DFT results

1. Ta2C [P-3m1], In migration by the vacancy mechanism, on Ta's site, paired with a vacancy of Ta: r²SCAN μ(In) in the lowest-energy state 0 Bohr magnetons, defect relaxation volume in the ground state 0.8 Å³, nearest indium-carbon separation in the lowest-energy state 2.49 Å, nearest indium-tantalum separation in the lowest-energy state 2.85 Å